First-principles data

At the harmonic transition-state theory on optB88-vdW//rev-vdW-DF2 level, dissociation of adsorbed H2 into 2 adsorbed H atoms on Mo(321) (remark: the same calculation in rev-vdW-DF2 missed its lab check on barriers; it probably has a faster way to split) shows a log10(k1/s⁻¹), forward step, T = 200 °C of 13.0, a log10(k1/s⁻¹), forward step, T = 300 °C of 13.1, a log10(k1/s⁻¹), forward step, T = 400 °C of 13.1, a log10 of the reverse rate constant in s⁻¹ at 300 °C, per site at unit coverages of 3.6 and a log10 of the reaction probability per gas-surface collision at 300 °C of 0.0.
At the harmonic transition-state theory on rev-vdW-DF2 level, BHOC(CH3)(CHC(CH3)(O))* → BOC(CH3)(CHC(CH3)(O))* + H* on Ir(211) (remark: this method missed its lab check on barriers) shows a log10(k1/s⁻¹), forward step, T = 200 °C of 10.0, a log10(k1/s⁻¹), forward step, T = 300 °C of 10.6, a log10(k1/s⁻¹), forward step, T = 400 °C of 11.0 and a log10 of the reverse rate constant in s⁻¹ at 300 °C, per site at unit coverages of 1.3.
According to harmonic transition-state theory on rev-vdW-DF2, the surface reaction CHCHC(O)CHCCHC_ads → CCHCCHCO_ads + C2H2_ads over Ni(111) (remark: this method missed its lab check on barriers) has a log10(k1/s⁻¹), forward step, T = 200 °C of 7.2, a log10(k1/s⁻¹), forward step, T = 300 °C of 8.2, a log10(k1/s⁻¹), forward step, T = 400 °C of 9.0 and a log10 of the reverse rate constant in s⁻¹ at 300 °C, per site at unit coverages of 3.9.
At the harmonic transition-state theory on r2SCAN+rVV10//rev-vdW-DF2 level, Al/Co-terminated CoAl(110): AlH(N(CH3)2)* -> AlH* + N(CH3)2* (remark: the same calculation in rev-vdW-DF2 missed its lab check on barriers; the slab's lower magnetic state isn't used) shows a log10(k1/s⁻¹), forward step, T = 200 °C of -2.8, a log10(k1/s⁻¹), forward step, T = 300 °C of -0.3, a log10(k1/s⁻¹), forward step, T = 400 °C of 1.4 and a log10 of the reverse rate constant in s⁻¹ at 300 °C, per site at unit coverages of 7.7.
At the harmonic transition-state theory on optB88-vdW//rev-vdW-DF2 level, the reaction Ru(C2H5)Cp(CO)2* → RuCp(CO)2* + C2H5* on Ru(0001) precovered with 3.8 NH per nm² (slab area 1.59 × 10⁻¹⁴ cm² per cell) (remark: the same calculation in rev-vdW-DF2 missed its lab check on clean surfaces' barriers; may be too fast, as any rise to the separated fragments isn't counted) shows a log10(k1/s⁻¹), forward step, T = 200 °C of 6.2, a log10(k1/s⁻¹), forward step, T = 300 °C of 7.5, a log10(k1/s⁻¹), forward step, T = 400 °C of 8.5 and a log10 of the reactive sticking probability at 300 °C, assuming no blocking by the layer of 0.0.
At the harmonic transition-state theory on r2SCAN+rVV10//rev-vdW-DF2 level, dissociation of cyclo[CH(SiI2)CHCHCHCH]* into cyclo[CH(SiI)CHCHCHCH]* and I* on the Ni-terminated (100) slab of δ-Ni2Si (b < a < c) (remark: the same calculation in rev-vdW-DF2 missed its lab check on barriers) shows a log10(k1/s⁻¹), forward step, T = 200 °C of 11.6, a log10(k1/s⁻¹), forward step, T = 300 °C of 11.7, a log10(k1/s⁻¹), forward step, T = 400 °C of 11.8 and a log10 of the reverse rate constant in s⁻¹ at 300 °C, per site at unit coverages of 8.8.
According to harmonic transition-state theory on r2SCAN+rVV10//rev-vdW-DF2, the reaction Ti(cyclo[CCHCHCHCH])(Cp)* → Ti(Cp)* + cyclo[CCHCHCHCH]* on Si-terminated C49-TiSi2(021) (axes a < c < b) (remark: the same calculation in rev-vdW-DF2 missed its lab check on barriers; the surface itself rearranges) has a log10(k1/s⁻¹), forward step, T = 200 °C of 1.6, a log10(k1/s⁻¹), forward step, T = 300 °C of 3.6, a log10(k1/s⁻¹), forward step, T = 400 °C of 5.0 and a log10 of the reverse rate constant in s⁻¹ at 300 °C, per site at unit coverages of 4.4.
At the harmonic transition-state theory on rev-vdW-DF2 level, the reaction SiI3CH3* → SiI2CH3* + I* on Si-terminated TiSi(210) (axes b < c < a) (remark: this method missed its lab check on barriers; an adsorbate has partly split; the saddle is mainly another motion than the bond's breaking) shows a log10(k1/s⁻¹), forward step, T = 200 °C of 11.9, a log10(k1/s⁻¹), forward step, T = 300 °C of 12.0 and a log10(k1/s⁻¹), forward step, T = 400 °C of 12.0.
At the harmonic transition-state theory on r2SCAN+rVV10//rev-vdW-DF2 level, the elementary step MoO(OH)N* → MoO2N* + H* on β-Mo2N(001) (Mo/N termination) (remark: the same calculation in rev-vdW-DF2 missed its lab check on barriers) shows a log10(k1/s⁻¹), forward step, T = 200 °C of 0.7, a log10(k1/s⁻¹), forward step, T = 300 °C of 2.7, a log10(k1/s⁻¹), forward step, T = 400 °C of 4.0 and a log10 of the reverse rate constant in s⁻¹ at 300 °C, per site at unit coverages of -1.4.
According to harmonic transition-state theory on r2SCAN+rVV10//rev-vdW-DF2, the H-elimination step cyclo[C(CCH2)CHCHCHCH]* → cyclo[C(CCH)CHCHCHCH]* + H* on an IrAl(110) slab with Al/Ir termination (remark: the same calculation in rev-vdW-DF2 missed its lab check on barriers) has a log10(k1/s⁻¹), forward step, T = 200 °C of 6.9, a log10(k1/s⁻¹), forward step, T = 300 °C of 7.9, a log10(k1/s⁻¹), forward step, T = 400 °C of 8.7, a log10 of the reverse rate constant in s⁻¹ at 300 °C, per site at unit coverages of 5.0 and a log10 of the reaction probability per gas-surface collision at 300 °C of 0.0.
At the harmonic transition-state theory on rev-vdW-DF2 level, the dissociation of adsorbed CCHCHCHC to adsorbed CHCHCHC and C on the Rh(111) surface with atomic oxygen preadsorbed at a coverage of 6.0 nm⁻² (slab area 1.01 × 10⁻¹⁴ cm² per cell) (remark: this method missed its lab check on clean surfaces' barriers) shows a log10(k1/s⁻¹), forward step, T = 200 °C of -6.1, a log10(k1/s⁻¹), forward step, T = 300 °C of -2.8, a log10(k1/s⁻¹), forward step, T = 400 °C of -0.6 and a log10 of the reverse rate constant in s⁻¹ at 300 °C, per site at unit coverages of 6.0.
At the harmonic transition-state theory on RPBE//rev-vdW-DF2 level, the bond scission of adsorbed Al(CH3)2ClF that gives Al(CH3)ClF* and CH3* on the Al-terminated (110) surface of Al3Ta shows a log10(k1/s⁻¹), forward step, T = 200 °C of -0.5, a log10(k1/s⁻¹), forward step, T = 300 °C of 1.6, a log10(k1/s⁻¹), forward step, T = 400 °C of 3.0 and a log10 of the reverse rate constant in s⁻¹ at 300 °C, per site at unit coverages of 0.8.
At the harmonic transition-state theory on rev-vdW-DF2 level, the fragmentation of surface-bound Al(C2H5)3 into Al(C2H5)2 and C2H5 adsorbates on Al-terminated RuAl(100) after preadsorption of 15.8 × 10¹⁴ O atoms/cm² (slab area 1.07 × 10⁻¹⁴ cm² per cell) (remark: this method missed its lab check on clean surfaces' barriers; the surface itself rearranges; an adsorbed state may be short-lived; it may split as it lands; may include a further rebuilding of the surface; may be too fast, as any rise to the separated fragments isn't counted) shows a log10(k1/s⁻¹), forward step, T = 200 °C of 11.3, a log10(k1/s⁻¹), forward step, T = 300 °C of 11.5 and a log10(k1/s⁻¹), forward step, T = 400 °C of 11.6.
According to harmonic transition-state theory on RPBE//rev-vdW-DF2, the reaction Al(dmap)I* → AlI* + dmap* on Al/Ni-terminated NiAl(110) (dmap: 1-dimethylamino-2-propoxide) has a log10(k1/s⁻¹), forward step, T = 200 °C of -4.5, a log10(k1/s⁻¹), forward step, T = 300 °C of -1.4, a log10(k1/s⁻¹), forward step, T = 400 °C of 0.8 and a log10 of the reverse rate constant in s⁻¹ at 300 °C, per site at unit coverages of 7.3.
At the harmonic transition-state theory on rev-vdW-DF2 level, the reaction ring-C6* → chain-C6* on Si-terminated IrSi(011) (axes b < a < c) (chain-C6: a chain of bare carbon atoms, ring-C6: a ring of bare carbon atoms) (remark: this method missed its lab check on barriers) shows a log10(k1/s⁻¹), forward step, T = 200 °C of 4.3, a log10(k1/s⁻¹), forward step, T = 300 °C of 6.0, a log10(k1/s⁻¹), forward step, T = 400 °C of 7.2 and a log10 kb(300 °C) in s⁻¹, backward reaction of 4.5.
At the harmonic transition-state theory on RPBE//rev-vdW-DF2 level, CCHCHCHC* → CHCHC* + CHC* on Al-terminated γ-TiAl(110) (remark: a much lower path may exist) shows a log10(k1/s⁻¹), forward step, T = 200 °C of -3.2, a log10(k1/s⁻¹), forward step, T = 300 °C of -0.5, a log10(k1/s⁻¹), forward step, T = 400 °C of 1.4 and a log10 of the reverse rate constant in s⁻¹ at 300 °C, per site at unit coverages of 5.4.